DFT results

Calculations on a Zn atom (bonded to 5 O at 2.00 to 2.40 Å) in amorphous In-Zn oxide (In:Zn = 1:5) (defect-free, quenched sample 5) with r²SCAN (remark: such values missed their lab check; a learned potential made the glass) yield a quadrupole coupling C_Q of ⁶⁷Zn of -11.2 MHz and a field-gradient asymmetry η of 0.68.
With HSE06 on r2SCAN geometries, we obtain for a Zn atom (bonded to 4 O; 3.60 Å from the defect) at interstitial H (charge +1; as a hydroxyl; nearest metals Zn at 2.5 Å, Ga at 2.5 Å, Zn at 2.6 Å, Zn at 2.9 Å and Zn at 3.1 Å) in amorphous ternary oxide containing gallium and zinc in a mole ratio of 1 to 2 (remark: such values missed their lab check; a learned potential made the glass) a quadrupole coupling C_Q of ⁶⁷Zn of 18.0 MHz.
With HSE06 on r2SCAN geometries, we obtain for a Zn atom (bonded to 4 O; 2.69 Å from the defect) at an O vacancy holding one H (charge +1; as H on metal; the missing O was bonded to 5 Zn; nearest metals Zn at 1.9 Å, Zn at 2.3 Å, Zn at 2.3 Å, Zn at 2.4 Å and Zn at 2.7 Å) in amorphous ternary oxide containing gallium and zinc in a mole ratio of 1 to 5 (remark: such values missed their lab check; a learned potential made the glass) a quadrupole coupling C_Q of ⁶⁷Zn of 37.4 MHz.
Calculations on a Zn atom (bonded to 3 O; to 4 O without the defect; 1.56 Å from the defect) at an O vacancy (charge 0; the missing O was bonded to 4 Zn; nearest metals Zn at 1.6 Å, Zn at 1.7 Å, Zn at 1.8 Å, Zn at 2.4 Å and Zn at 3.4 Å) in amorphous In-Zn oxide (In:Zn = 1:2) with LAK on r2SCAN geometries (remark: such values missed their lab check; a learned potential made the glass) yield a quadrupole coupling C_Q of ⁶⁷Zn of 15.7 MHz.